Calculated properties

With r²SCAN, we obtain for B on C's site next to interstitial H in 4H-SiC [P63mc] (on the quasi-cubic site of C, net spin 1 μB at charge -1 and 0 μB at charge -2) (remark: one charge is never the lowest (negative U); the pair isn't bound at some charges; one vibration describes it poorly; from an extrapolated curve; such barriers missed their lab check, and real ones can be far lower) a Marcus capture barrier (electron capture at charge -1) of 0.08 eV.